DFT results

Calculations on the (110) surface of CsUAuSe3 [Cmcm] (4.0 Å film) with PBEsol yield a surface energy per unit area of 0.57 J/m^2.
Calculations on a (010)-oriented surface of monoclinic ordered Cd0.2Hg0.2Zn0.6Te [Cm] (8.8 Å thick) with HSE12s (remark: doubtful: it includes the strain energy of another functional's geometry) yield a surface energy per unit area of 0.23 J/m^2.
Calculations on a (110)-oriented surface of orthorhombic AlGa2N3 [C222_1] (8.5 Å thick) with LDA (remark: doubtful: it includes the strain energy of another functional's geometry) yield a surface energy per unit area of 3.71 J/m^2.
With PBEsol, we obtain for a (010)-oriented surface of alpha-dirubidium telluride [Pnma] (11.0 Å thick) a surface energy per unit area of 0.22 J/m^2.